Simulation summary

According to PBEsol ΔSCF on r2SCAN+rVV10 geometries, a Cl atom (in Cl3H2MoN; bonded to Mo; accepting 2 H bonds from O) of the adsorbed product of the step O-MoCl4* + NH3 → O-MoCl3(NH2)* + HCl (earlier: MoCl5 binds at O-H and loses Cl as HCl) on low-cristobalite SiO2 (101) facet terminated by single silanols at 4.9/nm² (areal coverage of 0.61 per square nanometer) (remark: not checked against measurements; the product may have lower forms) has a Cl 2p3/2 BE shift (reference: Cl attached to H in HCl vapor) of -2.81 eV.

At the HSE06 on r2SCAN geometries level, a Zn atom (bonded to 3 O; to 4 O without the defect; 1.59 Å from the defect) at an O vacancy (charge 0; the missing O was bonded to 2 Ga and 1 Zn; nearest metals Zn at 1.6 Å, Ga at 1.6 Å, Ga at 1.6 Å, Ga at 3.1 Å and Ga at 3.3 Å) in amorphous In-Ga-Zn oxide (In:Ga:Zn = 1:2:1) (remark: such values missed their lab check; a learned potential made the glass) shows a C_Q(⁶⁷Zn) of -13.3 MHz.

At the B2GP-PLYP-D3(BJ)//ωB97X-D3(BJ) level, dissociative electron ionisation of an isolated FeI2(CO) molecule into FeI2⁺, neutral CO and 2 outgoing electrons (remark: not checked against measurements; a ground state's spin is unsure) shows a 0 K thermochemical threshold energy of 9.72 eV.

At the r2SCAN+rVV10//rev-vdW-DF2 level, Co(cyclo[CCHCHCHCH])Cp adsorbed on Co(0001) (remark: the same calculation in rev-vdW-DF2 missed its lab check; its magnetic state may differ from rev-vdW-DF2's) shows an energy of formation from Co(s), CH4(g) and H2(g) of 11.33 eV.

At the r2SCAN-D4//ωB97X-D3(BJ) level, the gas-phase dissociative electron attachment e⁻ + Si(SiMe3)Cl2 → Si(SiMe3)Cl⁻ + Cl (remark: not checked against measurements) shows a 0 K thermochemical threshold energy of 2.38 eV.

At the rev-vdW-DF2 level, RhCl(ads) → Rh(ads) + Cl(ads) on O-covered Rh(211) (7.5 O atoms/nm²) (periodic surface cell of 1.07 square nanometres) (remark: this method missed its lab check on clean surfaces' barriers; the barrier may be far too high, as the path may not begin at the reactant's lowest pose; the surface itself rearranges; the layer rearranges into a higher form than its reference, and a lower one may exist) shows a reverse activation barrier from the separately adsorbed products of 0.51 eV and a ΔΔE_TS (covered − clean, each vs. gas phase) of 1.19 eV.

According to r²SCAN, a free-standing 0.42 nm diameter [111] nanowire of PtAl (space group P213) (8 atoms per repeat, as Al4Pt4) (remark: partly reconstructed from the ideal cut) has a mean relative bond-length change Δd/d0 on relaxing the ideal bulk-truncated structure of -1.3 % and a maximum wire width measured from nucleus to nucleus of 4.0 Å.

According to HSE06 on r2SCAN geometries, an O atom (bonded to 2 In and 2 Zn at 2.01 to 2.25 Å) in amorphous InGaZnO4 of low density (5.24 g/cm³) (defect-free, quenched sample 1) (remark: such values missed their lab check; a learned potential made the glass) has a ¹⁷O quadrupolar coupling constant C_Q of -3.41 MHz.

At the rev-vdW-DF2//r2SCAN+rVV10 level, the etch step (*Si)SiF3 + HF(g) → *SiH + SiF4(g) (HF breaking the last Si-Si back bond; once the site has reacted with 2 HF) on H-terminated Si0.5Ge0.5(100)-(2×1) with one H per dimer atom (Si–F = 1.58/1.59/1.59 Å and Si–Si = 2.33 Å at the reacting Si before scission of its 2.33 Å bond, 1.22 nm² supercell) (remark: r2SCAN+rVV10 missed its lab check on barriers; one random arrangement of the alloy) shows an E_act (adsorbed reactants → TS) of 1.40 eV and a transition-state energy relative to the separated reactants of 1.16 eV.

At the rev-vdW-DF2 level, the band of the bend of NH bonded to three Ga (the higher in wavenumber of 2 such; 10 modes per cell) on GaN(10-10), with one OH on each top Ga and one H on each top N (1.0 nm² cell) (remark: not checked against measurements) shows a surface-normal component of the infrared intensity per cell of 20 km/mol.

At the transition-state theory on ωB97M-V//r2SCAN+rVV10 level, the reaction TiCl4 → TiCl3* + Cl* on a-TiO2 (4.1 OH/nm²) (surface cell area 1.46 nm², p = 10 Pa) (remark: r2SCAN+rVV10 missed its lab check on sticking probabilities; one patch of a glass that a learned potential made; the adsorbed molecule has a nearly broken bond; the product can fall back, so it assumes a further step that takes 1 s; with estimated vibrations) shows a common logarithm of the net per-site reaction rate in s⁻¹ at 150 °C, competition from other reactions ignored of -3.2, a common logarithm of the net per-site reaction rate in s⁻¹ at 250 °C, competition from other reactions ignored of -2.7, a common logarithm of the net per-site reaction rate in s⁻¹ at 350 °C, competition from other reactions ignored of -3.8 and a common logarithm of the net per-site reaction rate in s⁻¹ at 450 °C, competition from other reactions ignored of -5.1.

At the r²SCAN level, a substitutional H on an O site in amorphous gallium zinc oxide (Ga/Zn = 5/1) (charge -1, H coordinated to Ga at 1.54 Å, nearest-neighbour O of H at 2.61 Å) (remark: a learned potential made the glass; this method's wavenumbers just missed their lab check) shows a maximum harmonic vibrational wavenumber of H of 2002 cm-1 and a Bader atomic charge of H of -0.38 e.